{"compound": "tetragonal scandium bismuth telluride (Sc₃BiTe₂)", "space_group": "No. 139", "system": "(110) surface, t_film = 11.7 Å", "method": "PET-OMAD-S (machine-learned potential)", "surface energy [J/m2]": 0.40}
{"compound": "Pb5SSe3Te", "space_group": "Cm", "system": "(010) surface, 8.7 Å film", "method": "mBEEF", "remark": "doubtful: it includes the strain energy of another functional's geometry", "surface energy [J/m2]": 0.20}